Calculated properties

Formula; Symmetry; Method; Remark; Bulk modulus K [GPa]; lab value
Au2 Br1 F1; I41md; r²SCAN+D3(BJ)-ATM; -; 25; -
Ag3 Cu1 Ni2 Sn2; P-4m2; SevenNet-l3i5 (machine-learned potential); doubtful: it relaxed to a cell whose proportions differ from the given one's by over 8%; 116; -
nickel; -; optB86b-vdW; -; 212; bulk modulus 188 GPa (fcc, 0 K)
antiperovskite Ca3GeN; -; SevenNet-0 (machine-learned potential); -; 55; -